LAK gives intermetallic Cr4IrRh3 (space group No. 139) (remark: doubtful: it includes the strain energy of another functional's geometry) a ΔE_mix vs. P4/mmm CrRh and P4/mmm CrIr of -8.023 meV atom⁻¹.